Computed values

Task: estimate the PBEsol result for a (110) film of TiNbRu2 (about 9 Å thick, with Co for the outermost Ru) (remark: doubtful).
Answer: D(E) averaged from about 0.2 eV below to about 0.2 eV above E_F 0.896 states/eV per atom

Task: estimate the LDA result for rhombohedral Sb(10-11) surface (3.6 Å thin film).
Answer: calculated E_g (direct) 0.449 eV

Q: What does MACE-MPA-0 (machine-learned potential) give for ordered Hf0.5Ti0.5O2(001) surface (No. 4) (15.1 Å thin film)?
A: The surface energy γ is 2.27 J/m^2.

Task: estimate the LDA result for NaGeSiN3 (No. 8).
Answer: formation energy from the elements -1.08 eV per atom

Task: estimate the PBEsol result for V2CN(110) surface (No. 123) (6.2 Å thin film) (remark: doubtful: it includes the strain energy of another functional's geometry).
Answer: surface energy γ 1.55 J/m^2

Q: What does r2SCAN give for Ge4SSeTe2 (No. 6) (remark: doubtful: the gap is so narrow that the bands may be inverted)?
A: The electron effective mass m* is 0.18 m0.

Task: estimate the LDA result for CsCl-type FeAl(110) surface (6.0 Å thin film).
Answer: work function Φ 5.02 eV

Task: estimate the rev-vdW-DF2 result for a sheet of α-GeSe (Pnma) (1 layer).
Answer: cleavage energy E_cl 0.48 J/m^2

Q: What does PBEsol give for EuPd2Si2(100) surface (No. 139) (4.2 Å thin film) (remark: doubtful)?
A: The D(E) averaged from about 0.2 eV below to about 0.2 eV above E_F is 1.083 states/eV per atom and the spin polarization ratio near the Fermi energy is 30.48 %.

Q: What does PBE give for Ge substituting for Al (next to 3 As and 1 Sb) in Al3As2Sb (Cm) (1 in 15)?
A: The substitution energy E_sub is 1.51 eV.

Q: What does PBEsol give for N substituting for Ge in SiGe (Imm2) (under -1% of biaxial strain in the (001) plane ({100} on the underlying tetragonal axes), 1 in 16)?
A: The substitution energy E_sub is 0.21 eV.

Q: What does PBE give for LaYSb2(11-20) surface (No. 166) (6.8 Å thin film)?
A: The work function Φ is 3.68 eV.